First-principles data

Within r²SCAN+D3(BJ), CdInS2Br (No. 12) (at the lattice parameters of CdBiS2Br) is found to have a calculated band gap of 1.24 eV.

Within PBE+D3(BJ), orthorhombic antimony(III) selenide (No. 62) (+2% isotropic strain within the (100) plane) is found to have a calculated band gap of 0.82 eV. As measured, unstrained Sb2Se3 (orthorhombic, Pnma) has a band gap of 1.2 eV.

HfZrWSe6 (No. 156) was studied in HSE06, where its calculated band gap equals 0.00 eV.

Within r²SCAN, HfTiO4 (Pmn21) is found to have a calculated band gap of 2.44 eV. In the lab, HfTiO4 (orthorhombic, Pbcn) shows an optical gap of 3.42 eV (film, annealed, indirect allowed transition, XPS Hf:Ti 0.38:0.62, optical absorption).

Within PBEsol, HfZr2GeO8 (No. 8) is found to have a calculated band gap of 3.68 eV.

Within PBE+D3(BJ), Na4CdTl3 (No. 115) is found to have a calculated band gap of 0.00 eV.

BaPbSn2O6 (No. 123) (uniaxial [001] strain of -0.5%) was studied in PBE0, where its calculated band gap equals 3.52 eV.

Within HSE06, NbWSe5 (No. 31) (under 2.5 GPa pressure) is found to have a calculated band gap of 0.00 eV.

Within HSE06@PBE, Ge2Ga2O5 (P-3m1) is found to have a calculated band gap of 1.46 eV.

Within LAK, IrCoNi6Si8 (No. 6) is found to have a calculated band gap of 0.00 eV.

CaAl2SnO6 (No. 155) (under 15 GPa pressure) was studied in r²SCAN, where its calculated band gap equals 1.85 eV.

hexagonal GST-225 (No. 164) was studied in LDA, where its calculated band gap equals 0.23 eV. Experimentally, it has an optical gap of 0.5 eV (hexagonal).

Within HSEsol, MgAgAs-type TiPtGe is found to have a calculated band gap of 1.66 eV.

Within LAK, CdIn2GeO6 (No. 187) (under 15 GPa pressure) is found to have a calculated band gap of 0.00 eV.

Cd3Mg3SSe5 (No. 156) was studied in WC, where its calculated band gap equals 0.99 eV.

Within HSE06@PBE, Ga2AlAs3 (Imm2) (-0.8% biaxial strain in the (001) plane) is found to have a calculated band gap of 1.66 eV.